DFT results

formula; space group; system; method; remark; result
Ag6Zn7; I4/mmm; -; PBEsol; -; "density 9.38 g/cm³; energy above competing phases 10 meV/atom; states at Fermi level 0.25 per eV per atom"
Al2ZnAu2 (100); Pmmn; -; r²SCAN; -; surface energy 1.08 J/m²
Bi2MnS4; C2/m; -; r2SCAN+rVV10; -; "shear modulus 20 GPa; Young's modulus 51 GPa"
orthorhombic chromium vanadate; Cmcm; -; Boltzmann equation in the hybrid HSE06; -; "share of the lattice thermal conductivity that is tunnelling between modes at 300 K by the Boltzmann equation in HSE06 0.85 %; mean width of the phonons, as a share of their frequency, in HSE06 at 300 K 0.7 %"
YScB2O6; R-3; -; DD-r2SCANH with spin-orbit coupling; -; excess of the least direct gap over the band gap by DD-r2SCANH 0.00 eV
AgCa2Si3; Fmmm; -; r²SCAN; -; "resistivity at 300 K of a square wire 8 nm wide in r2SCAN, with any correction for spin-orbit coupling 85.7 μΩ cm; Drude lifetime of the electrons at 300 K in r2SCAN, with any correction for spin-orbit coupling 28.2 fs; phonon-limited resistivity at 77 K by Ziman's formula in r2SCAN, with any correction for spin-orbit coupling 6.33 μΩ cm; plasma energy in r2SCAN, with any correction for spin-orbit coupling 1.93 eV; rise of the phonon-limited resistivity with temperature at 300 K in r2SCAN, with any correction for spin-orbit coupling 0.383 % per K; ratio of the highest to the lowest resistivity by direction 2.38"
AlBa2; C2/m; -; r²SCAN; the magnetic order is undecided; net moment 0.22 μB per atom
LaCuAsO; P4/nmm; -; Boltzmann equation in r2SCAN; "without scattering by electrons; metallic, and in good metals electrons carry most of the heat; the lattice part leaves out scattering by electrons, so may be too high"; "ratio of the best direction's lattice thermal conductivity to the worst's at 300 K by the Boltzmann equation in r2SCAN 3.71; lattice thermal conductivity in its worst direction at 300 K by the Boltzmann equation in r2SCAN 1.37 W/(m K); mean lattice thermal conductivity at 300 K by the Boltzmann equation in r2SCAN 3.85 W/(m K)"
Ca2ZnGe3; P6/mmm; (20-21) surface; r²SCAN; -; work function 3.80 eV
Al3IrSc3Si2 (11-20); P-62m; -; r²SCAN; -; surface energy 1.56 J/m²
Mn2TiO4; Pnma; -; Boltzmann equation in r2SCAN+U; without scattering by spins; "ratio of the best direction's lattice thermal conductivity to the worst's at 300 K by the Boltzmann equation in r2SCAN+U 1.98; lattice thermal conductivity in its worst direction at 300 K by the Boltzmann equation in r2SCAN+U 1.37 W/(m K); mean lattice thermal conductivity at 300 K by the Boltzmann equation in r2SCAN+U 2.23 W/(m K); mean lattice thermal conductivity in r2SCAN+U at 300 K in grains of 50 nm 1.8 W/(m K)"
AlAu; P21/m; -; PBEsol; -; bulk modulus 120 GPa
La6Ir3Sn; P21/m; -; r²SCAN; -; bulk modulus 58 GPa
HfTl2Te3; P21/m; temperature: 600, carriers: electrons, doping: 19; strained cells' stresses (r2SCAN+rVV10); -; longitudinal modulus, as AMSET was given it 53 GPa
W3B2; Cmmm; spin-orbit: if heavy; the bands' velocities (r2SCAN, with PBEsol's spin-orbit correction); -; plasma energy in r2SCAN 6.58 eV
Hf3Sc2Ge4; P21/c; -; r²SCAN; -; "ratio of the second-greatest to the greatest of the three principal plasma energies 0.93; share of sunlight that a flat surface absorbs 49 %; transmittance of daylight through a film 10 nm thick 28 %; plasmonic quality −ε1/ε2 at 633 nm 0.00; reflectance at 633 nm 47 %; contrast of the reflectance between polarisations at 633 nm 4 points"
Pd2Te3; R-3m; -; r2SCAN+rVV10; -; calculated band gap 0.00 eV
HfTiW4; F-43m; -; r²SCAN; -; bulk modulus 229 GPa
Cu3Mo2O10H2; P-1; -; r2SCAN+U with independent particles and r2SCAN+U's gap, at 589 nm; -; "birefringence at 589 nm, if that lies below the direct gap 0.125; refractive index at 589 nm, if that lies below the direct gap 2.23"
PbPtTe; P213; element: Te; PBEsol, harmonic; -; root-mean-square displacement of Te along one axis at 298 K by PBEsol 0.0804 Å
Ti2CuSb3; P-4m2; (001) surface; PBEsol; -; surface energy 0.84 J/m²
Au4Pd15Mn; P4/mmm; -; r²SCAN; -; "largest atomic moment 4.18 μB; magnetisation 0.29 T; size of the spin polarisation at Fermi level 28 %; lead of parallel spins over the best other order 16 meV per magnetic atom"
OsZr3 (101); I-42m; -; r²SCAN; -; surface energy 1.79 J/m²
SrGe2O3; Cmcm; -; HSE06, on the structure from r2SCAN+rVV10, of the electrons alone, at long wavelengths; -; "birefringence in HSE06 0.046; refractive index in HSE06 2.033"
V4Nb3TaO20; Pm; -; DD-r2SCANH with spin-orbit coupling; -; excess of the least direct gap over the band gap by DD-r2SCANH 0.04 eV
Sc6TeSe5; C2/m; -; r²SCAN; -; bulk modulus 81 GPa
Y2NaF7 (01-12); R-3m; -; r²SCAN; -; ionization potential 9.05 eV
Ag2AlBS4; I-4; -; Boltzmann equation in r2SCAN+rVV10; -; "share of the lattice thermal conductivity that is tunnelling between modes at 300 K by the Boltzmann equation in r2SCAN 14.83 %; ratio of the best direction's lattice thermal conductivity to the worst's at 300 K by the Boltzmann equation in r2SCAN 1.15; lattice thermal conductivity in its worst direction at 300 K by the Boltzmann equation in r2SCAN 1.13 W/(m K); mean width of the phonons, as a share of their frequency, at 300 K by the Boltzmann equation in r2SCAN 3.61 %; mean lattice thermal conductivity in r2SCAN with dispersion forces at 300 K 1.2 W/(m K)"
Mg3ZnS4; Pmn21; temperature: 300, mass of: Zn, mass: 24.3; Boltzmann equation in r2SCAN+rVV10, with Zn's mass set to 24.3; -; "mean lattice thermal conductivity at 300 K by the Boltzmann equation in r2SCAN, with one element's mass changed 26.16 W/(m K); lattice thermal conductivity in its best direction at 300 K by the Boltzmann equation in r2SCAN, with one element's mass changed 26.58 W/(m K); lattice thermal conductivity in its worst direction at 300 K by the Boltzmann equation in r2SCAN, with one element's mass changed 25.79 W/(m K); ratio of the best direction's lattice thermal conductivity to the worst's at 300 K by the Boltzmann equation in r2SCAN, with one element's mass changed 1.03; mean lattice thermal conductivity with one isotope of each element at 300 K by the Boltzmann equation in r2SCAN, with one element's mass changed 27.41 W/(m K); mean width of the phonons, as a share of their frequency, at 300 K by the Boltzmann equation in r2SCAN, with one element's mass changed 0.71 %"
CuRhNd; Pnma; -; r²SCAN; -; energy of formation -0.45 eV per atom
BaAs2; Pc; -; r²SCAN; -; calculated least direct gap 0.65 eV
SnMnCd2O6; R3; -; r²SCAN; -; "largest atomic moment 2.54 μB; magnetisation 0.00 T; lead of parallel spins over the best other order -1 meV per magnetic atom"